DFT results

Compound	Case	Theory	Remark	Energy change on absorbing C from CH₄(g) and releasing 2 H₂(g) (negative if energetically favourable) [eV]	Relative energy vs. surface C [eV]
subsurface C interstitial at the Si-terminated CoSi₂(111) surface	2.0 C atoms/nm², lowest-energy site 2.58–5.16 Å below the surface	r²SCAN+rVV10 on rescaled rev-vdW-DF2 geometries	the same calculation in rev-vdW-DF2 missed its lab check on pure metals; the thin clean slab is slightly more stable with its upper planes slid; a whole plane shifted sideways, so it may depend on the slab's size; metastable, as a structure with a displaced host atom lies lower	4.14	0.67